Calculated properties

| formula | system | theory | remark | net Rh growth per cycle (100 °C) [atoms/nm²] |
|---|---|---|---|---|
| thermal ALD of Rh on Rh(100) from [RhCl(CO)2]2, then Si2H6 | doses: 10 Pa for 2 s then 100 Pa for 10 s, with 5 s purges | a mean-field microkinetic model on RPBE//rev-vdW-DF2 (worse than guessing on published processes) | this model missed its lab check; the model has no sink for the precursor's carbon, so any that stays limits growth; some by-products' volatility is assumed; self-limited growth, with solid Rh2Si favoured | 29 |